{"formula": "coincidence interface of Cu(111) with Ti-terminated TiN(111)", "case": "matched at 4:3 surface cells, rotated by 30°, TiN strained by -2.4% and -2.4%", "xc": "r2SCAN meta-GGA", "remark": "not checked against measurements; an idealized interface", "work of cleaving inside the Cu, leaving its interfacial layer attached [J/m²]": 3.00}
{"formula": "H/O/TiN(111) with a full O layer on the next-layer N sites and an H:O ratio of 1:3, H sitting on O", "case": "reaction pyridine → C5H4N* + H* (by C-H scission), 0.93 nm² cell, gas at 10 Pa", "xc": "transition-state theory on r2SCAN+rVV10", "remark": "this method missed its lab check on sticking probabilities; from a constrained structure, not a true saddle; with estimated vibrations", "log10 of the net rate per site in s⁻¹, ignoring competing reactions (150 °C)": -35.5, "log10 of the net rate per site in s⁻¹, ignoring competing reactions (250 °C)": -28.7, "log10 of the net rate per site in s⁻¹, ignoring competing reactions (350 °C)": -24.1, "log10 of the net rate per site in s⁻¹, ignoring competing reactions (450 °C)": -21.1}
{"formula": "Ga2Mg", "sg": "Pbam", "case": "r2SCAN structure, axes c < a < b", "xc": "r2SCAN+SOC", "ballistic conductance per area (across the (111) plane) [×10¹⁵ S/m²]": 0.495}
{"formula": "Rh3Si2Y", "sg": "P6/mmm", "case": "r2SCAN structure", "xc": "r2SCAN + Boltzmann transport with a constant mean free path", "remark": "not checked against measurements", "transverse orbital magnetoresistance Δρ/ρ (averaged over three axes, with field times mean free path at 100 T nm) [%]": 1.8, "transverse orbital magnetoresistance Δρ/ρ (averaged over three axes, with field times mean free path at 1000 T nm) [%]": 32, "longitudinal orbital magnetoresistance Δρ/ρ (averaged over three axes, with field times mean free path at 100 T nm) [%]": 0.67, "longitudinal orbital magnetoresistance Δρ/ρ (averaged over three axes, with field times mean free path at 1000 T nm) [%]": 12}
{"formula": "amorphous Al2O3 on bixbyite In2O3(001)", "case": "O vacancy with added 2 F (charge 0; 0.8 Å into the amorphous Al2O3 from the interface; nearest its centre are F at 0.9 Å, Al at 1.7 Å and F at 1.8 Å) in a stack", "xc": "PBEsol on HSE06 geometries", "remark": "atoms' shifts narrowly missed their lab check; one small model of the interface; includes a wider rearrangement of the stack", "initial-state O 1s binding-energy shift caused by the defect (one atom 3.3 Å from the defect's centre, the lower in value of 2 sorts there) [eV]": 0.03, "initial-state O 1s binding-energy shift caused by the defect (one atom 3.3 Å from the defect's centre, the higher in value of 2 sorts there) [eV]": 0.31, "initial-state O 1s binding-energy shift caused by the defect (one atom 3.6 Å from the defect's centre) [eV]": -0.07, "initial-state O 1s binding-energy shift caused by the defect (one atom 3.9 Å from the defect's centre) [eV]": -0.42, "initial-state O 1s binding-energy shift caused by the defect (one atom 4.0 Å from the defect's centre) [eV]": 0.03, "initial-state In 3d binding-energy shift caused by the defect (one atom 4.1 Å from the defect's centre) [eV]": 0.33}
{"formula": "SiH2(NH2)–NHSiH3 + HF/H3O⁺ reaction in water (Si–N cleavage, cluster model of H-rich nitride or polysilazane)", "case": "3 further explicit waters, etchant at 1 mol/L, its parts already together, an alternative to the lowest path found, associative path", "xc": "PBE0-D3(BJ)/SMD//B3LYP-D4", "remark": "this method missed its lab check; rough, as a constrained structure stands in for a saddle; ωB97M-V's Si-N barriers are far below those from measured etch rates", "Gibbs energy barrier at 25 °C (largest rise from the reactants or any minimum reached first) [kJ/mol]": 25.5}
{"formula": "freestanding polar orthorhombic (Pmn2_1) HfO2 (011) slab with 3 cation layers", "case": "indexed on a 3.4 × 5.1 × 3.8 Å cell, bare, faces named by its polarization as cut", "xc": "r2SCAN+rVV10", "remark": "not checked against measurements; the film left that phase as it relaxed, and what it became depends on the search", "mean bond length of O bound to 2 cations (at the polarization's positive face) [Å]": 1.98, "mean Bader charge of O bound to 2 cations (at the polarization's positive face) [e]": -1.22, "mean bond length of O bound to 3 cations (at the polarization's positive face) [Å]": 2.13, "mean Bader charge of O bound to 3 cations (at the polarization's positive face) [e]": -1.33, "mean bond length of O bound to 4 cations (at the polarization's positive face) [Å]": 2.19, "mean Bader charge of O bound to 4 cations (at the polarization's positive face) [e]": -1.35}
{"formula": "the gas-phase dissociation AlMe2(iPr) → AlMe(iPr) + CH3", "xc": "PBE0-D3(BJ)//ωB97X-D3(BJ)", "remark": "not checked against measurements", "bond dissociation energy at 0 K [eV]": 3.36}
{"formula": "Rh(Me-amd)(CO)2 adsorbed on Si-terminated MnP-type RhSi(011) (axes b < a < c)", "case": "Me-amd: N,N'-dimethylacetamidinate", "xc": "rev-vdW-DF2", "remark": "this method missed its lab check; some starts fell apart, so it may be short-lived", "adsorption energy (negative if bound) [eV]": -3.62, "formation energy (against Rh(s), CH4(g), NH3(g), H2O(g) and H2(g)) [eV]": 5.54}
{"formula": "wurtzite AlN", "sg": "P63mc", "case": "Mg on Al's site, charge -1, no free-carrier scattering, 1e20 defects/cm³, averaged over directions", "xc": "PBEsol (partly with r2SCAN force constants) + T-matrix and Boltzmann transport", "remark": "the same calculation in r2SCAN missed its lab check on dopants that give free carriers; the defect's scattering is probably a little low", "lattice thermal conductivity at 300 K (with only the defect's force-constant change) [W/(m K)]": 242}
{"formula": "asymmetric 48° (-1 1 0 2)/(-1 1 0 0) grain boundary in hcp Ru", "xc": "r2SCAN meta-GGA", "excess volume per area [Å]": 0.17, "shortest Ru-Ru distance [Å]": 2.44}
{"formula": "reconstruction of the clean β-phase Si3N4 (0001) face, with 2.7 N removed per nm² and 3 F put in place of each", "case": "1.50 nm² cell", "xc": "r2SCAN+rVV10", "remark": "a rebuilt layer, which a real surface needn't reach; from a provisional projection; this coverage is unstable against its neighbours, or a lower structure was missed", "mean ICOHP of the intact back bonds to N before the modification (surface Si bonded to 1 F of the added atoms) [eV]": -7.54, "mean ICOHP of the intact back bonds to N after the modification (surface Si bonded to 1 F of the added atoms) [eV]": -8.12}
{"formula": "sinoite (disilicon dinitride oxide)", "case": "(v_Si–F_O) defect complex, in its lowest form at each charge", "xc": "DD-r2SCAN", "remark": "the supercell may bias an open shell's anisotropy; not checked against measurements", "lowest principal value of the elastic dipole (positive if it expands the crystal) (charge -1, Fermi level at the valence band top) [eV]": 1.8, "middle principal value of the elastic dipole (positive if it expands the crystal) (charge -1, Fermi level at the valence band top) [eV]": 4.2, "highest principal value of the elastic dipole (positive if it expands the crystal) (charge -1, Fermi level at the valence band top) [eV]": 8.7}
{"formula": "diamond cubic Si", "sg": "Fd-3m", "case": "As on Si's site next to Zn on Si's site, charge 0, spin 1/2, about Cs symmetry, nucleus: As with 3 Si at 2.39 Å and 1 Zn at 2.45 Å, part of the defect, 3.93 Å from the atom with the most spin", "xc": "r2SCAN on HSE06 geometries", "quadrupole coupling eQVzz/h of ⁷⁵As [MHz]": -103, "net spin on the atom (in its Voronoi cell) [electrons]": 0.004}
{"formula": "short-circuited Zr(0001)/wurtzite Al0.67Sc0.33N(0001)/Zr(0001) capacitor", "case": "8 cation planes thick, ordered alloy with zigzag chains of the rarer cation, hcp Zr strained to fit the film, single domain, planes counted from the interface that the polarization points away from", "xc": "r2SCAN+rVV10", "remark": "not checked against measurements; an interface reacted", "density of states at the Fermi level in cation plane 7 [per eV per cation]": 0.016, "density of states at the Fermi level in cation plane 8 [per eV per cation]": 0.074}
{"formula": "the reaction H2* → 2 H* on Ni(111)", "xc": "r2SCAN+rVV10//rev-vdW-DF2", "remark": "not checked against measurements", "reaction energy (each species adsorbed separately) [eV]": -0.85}